AM05 gives Lu2Y2GaN5 (R-3m, no. 166) a volume per atom of 12.8 A^3/atom.
r2SCAN gives Ag2Rh5 (I4/mmm, no. 139) (+3% uniaxial strain along [001]) a volume per atom of 14.9 A^3/atom.
PET-OMat-S (machine-learned potential) gives Al2SiTe (I-42d) a volume per atom of 26.9 A^3/atom.
SevenNet-l3i5 (machine-learned potential) gives Ti4CuAl3 (P3m1) a volume per atom of 16.3 A^3/atom.
rev-vdW-DF2 gives Ti5ZnAl4 (P4/mmm, no. 123) a volume per atom of 15.9 A^3/atom.
SCAN predicts that BaAu2SiTe4 (I222, no. 23) has a volume per atom of 33.2 A^3/atom.
HSE06 predicts that TiMoSi2C4 (P3m1) (at 4 GPa) has a volume per atom of 11.4 A^3/atom.
HSE06 gives Na2BaP2 (I4/mmm, no. 139) a volume per atom of 24.7 A^3/atom.